Computed values

| formula | system | method | TS distance between the two As atoms that become bonded [Å] | d(H–As) at the TS (bond formed) [Å] | TS bond length of the As–H bond that is cleaved [Å] | lower bound on the imaginary frequency of the transition state [cm^-1] |
|---|---|---|---|---|---|---|
| clean InAs(111)B-2×2 | reaction AsH2C(CH3)3(g) → AsHC(CH3)3* + H* (dissociative adsorption) at two atoms of one trimer (bare As and bare As), 1.92 nm² cell | r2SCAN+rVV10 | 2.85 | 1.56 | 2.41 | 414 |